Computed values

Zr3MnAl3Si2(10-10) surface (P-62m), d_slab = 5.7 Å; r2SCAN+rVV10; work function φ 3.62 eV
Rh2NiAl(110) surface (Fm-3m), d_slab = 6.2 Å; r2SCAN; N(E) within ~0.2 eV of E_F 0.567 states/eV per atom; spin polarisation of the electronic states near the Fermi level -36.91 %; maximum site-projected spin moment 1.165 Bohr magnetons
AgP2VS6, neutral antisite P on the S sublattice (site 3 of 3) in a sheet, 20-atom host supercell; WC (remark: not the ground state); N(E) within ~0.4 eV of E_F 0.336 states/eV per atom; spin polarisation of the electronic states near the Fermi level 30.94 %
Au9CuIn2 (P4/mmm), Hg substituting for Au (site 3 of 4), 1 in 18; MACE-MPA-0 (machine-learned potential); substitution energy E_sub 0.56 eV
GaAlS2Se (Cm), neutral Al-site vacancy, 30-atom host supercell; PBE0; calculated maximum bandgap in the neighbourhood of the Fermi energy 1.561 eV; calculated energy gap between occupied and unoccupied states 0.000 eV
ScPtAgIn(110) surface (F-43m), d_slab = 7.0 Å; r2SCAN+SOC; work function φ 4.22 eV
MoPd12 (Im-3); MEAM (force field); Voigt–Reuss–Hill shear modulus 45.51 GPa; Young's modulus E in the Hill approximation 125.8 GPa; elastic tensor component C11 262.8 GPa; elastic tensor component C12 136.0 GPa; elastic tensor component C44 36.36 GPa; isotropic Poisson ratio (VRH) 0.382
Ti4Si2CdSb5 (C2), near configuration; TM; N(E) within ~0.4 eV of E_F 0.575 states/eV per atom
Ir2ZnAl(110) surface (Fm-3m), d_slab = 12.7 Å; r2SCAN-L (remark: doubtful); N(E) within ~0.2 eV of E_F 0.489 states/eV per atom
SnAu2F8 (P-1), two-dimensional structure, 1 ML; SevenNet-l3i5+D3(BJ) (machine-learned potential); cleaving energy 0.26 J/m^2
PdAu5In2 (Pbam), Sn-for-In substitution, 1/8 substitution; r2SCAN; N(E) within ~0.4 eV of E_F 0.340 states/eV per atom
Sc2Ni2Zn, film, in (010) orientation,, film thickness ~8 Å, plane indexed on the ordered lattice, Co replacing the outermost Ni atoms; PBEsol; work function φ 3.88 eV
LaAuSn (F-43m), (110) surface, 4.9 Å film; r2SCAN+D3(BJ); VBM depth below vacuum 3.29 eV
Ag2GeTe3(100) surface (Imm2), d_slab = 8.9 Å; LDA; calculated E_g 0.43 eV [expt.: bulk Ag2GeTe3 (phase not stated): band gap 0.25 eV (electrical)]
Yb2AgAuIn4 (Amm2); r2SCAN; Θ_D (elastic) 213.9 K
Sr2SnS3 (C2/c), (001) surface, 4.0 Å film; optB88-vdW; conduction band minimum below the vacuum level 3.02 eV